Simulation summary

compound & symmetry & method & result \\
\hline
In6 Pd1 Sr2 & #164 & r²SCAN & ρλ along the worst axis 17.4 ×10⁻¹⁶ Ω m² \\
Co1 La2 Mg1 Zn1 & #123 & r²SCAN & La 5d PDOS per atom integrated over occupied states 2.6; centre of gravity of the occupied La 5d states with respect to the Fermi energy -1.87 eV; La 4f PDOS per atom integrated over occupied states 0.2; centre of gravity of the occupied La 4f states with respect to the Fermi energy -1.34 eV; Co 3d PDOS per atom integrated over occupied states 8.0; centre of gravity of the occupied Co 3d states with respect to the Fermi energy -1.94 eV \\
Au5 Ba6 Sb1 & #71 & r²SCAN & average atomic basin volume of barium from Bader analysis 27.8 Å³; average atomic basin volume of gold from Bader analysis 37.0 Å³; average atomic basin volume of antimony from Bader analysis 44.1 Å³ \\
Nb3 Pd1 & #65 & r²SCAN & ε$_{1}$ at 633 nm -13; ε$_{2}$ at 633 nm 29 \\
Ag3 Au2 Y2 & #65 & r²SCAN & unscreened intraband plasma energy 4.55 eV; lowest principal unscreened plasma frequency 4.30 eV; position of the lowest plasmon resonance 10.80 eV; localised surface plasmon Q factor (−ε$_{1}$/ε$_{2}$) for 633 nm light 0.29; opaque-surface solar absorptance α$_{sol}$ 40 %; luminous transmittance T$_{lum}$ for a 10 nm thin film 30 % \\
Ba2Pt4InGe3 & P-4m2 & r²SCAN & density of states at the Fermi level with spin-orbit coupling 0.60 per eV per atom \\
Sr8InGa2 & C2/m & r²SCAN & Sr–Ga nearest-neighbor distance 3.22 Å; Sr–In nearest-neighbor distance 3.49 Å \\
VCo2Ni8 & C2/m & r²SCAN & logarithmic volume derivative of the magnetic moment 1.31; bulk modulus under hydrostatic loading 220 GPa \\
Ti10Ge3Sb3 & P-62m & r²SCAN & bulk modulus under hydrostatic loading 125 GPa \\
F5 Mn3 O1 & #2 & r²SCAN+U & O local moment -0.08 μB \\
Ga6 In1 Mg6 & #71 & r²SCAN & spectral reflectance R(λ) at 450 nm 81 %; spectral reflectance R(λ) at 550 nm 83 %; spectral reflectance R(λ) at 633 nm 86 %; spectral reflectance R(λ) at 650 nm 87 % \\
N1 Sc3 Zn3 & #227 & r²SCAN & number of interstitial electrons per formula unit 0.18 \\